DFT results

PBEsol predicts that S interstitial at the 1/2⟨110⟩ edge dislocation in Pd (palladium) (No. 225) (Burgers vector 1/2⟨110⟩, line along ⟨112⟩, glide plane (111), one defect per 9.5 Å of line) has a S nearest-neighbour distance at the dislocation core of 2.19 angstrom, a Löwdin atomic charge of S at the dislocation core of 0.12 e, a distance from the dislocation core center to the most stable site of 1.2 angstrom and an excess Voronoi volume of its most stable site in the clean dislocation core of 4.1 %. r²SCAN gives substitutional S on the Si site at the 90° Shockley partial dislocation in Si (silicon) (No. 227) (Burgers vector 1/6⟨112⟩, line along ⟨110⟩, glide plane (111), core structure: glide set, with the single-period reconstruction, one defect per 15.4 Å of line) a shortest bond length of S at the dislocation core in the 0 charge state of 2.29 angstrom, a Löwdin charge on S at the dislocation core in charge state 0 of -0.10 e, a core-centre distance of the minimum-energy site, charge 0 of 1.4 angstrom and a percentage excess in Voronoi volume, in the pristine core, at its preferred site in charge state 0 of 0.0 %. r²SCAN gives S on Te's site at the Zn core of the 30° Shockley partial in ZnTe (F-43m) (Burgers vector 1/6⟨112⟩, line along ⟨110⟩, glide plane (111), core structure: glide set, unreconstructed, one defect per 17.3 Å of line) a shortest bond length of S at the dislocation core in the 0 charge state of 2.29 angstrom, a Löwdin charge on S at the dislocation core in charge state 0 of -1.07 e, a core-centre distance of the minimum-energy site, charge 0 of 2.7 angstrom and a percentage excess in Voronoi volume, in the pristine core, at its preferred site in charge state 0 of -1.9 %.